Simulation summary

When Sr8PdZn2 [C2/m] is calculated with r²SCAN+rVV10, the electrons per atom (filled shells, Pd 4d) is 9.7, the band centre from the Fermi level (filled shells, Pd 4d) is -3.16 eV, the electrons per atom (filled shells, Zn 3d) is 10 and the band centre from the Fermi level (filled shells, Zn 3d) is -7.41 eV.
We ran r²SCAN+rVV10 on C30H34O8 [P-1] and found that its electrons per atom (filled shells, C 2p) is 2.7, its band centre from the valence band top (filled shells, C 2p) is -6.10 eV, its electrons per atom (filled shells, H 1s) is 0.6, its band centre from the valence band top (filled shells, H 1s) is -6.41 eV, its electrons per atom (filled shells, O 2p) is 4.1 and its band centre from the valence band top (filled shells, O 2p) is -5.64 eV.